| compound | space group | system | method | result |
|---|---|---|---|---|
| TiGa7 | Fm-3m | -0.5% biaxial strain in the (001) plane | MACE-MPA-0 (machine-learned potential) | volume 17.0 Å³/atom |
| Al7N2P5 | I-4m2 | on the lattice of Ga7N2P5 | DFT (r2SCAN) | me* 0.28 m_e |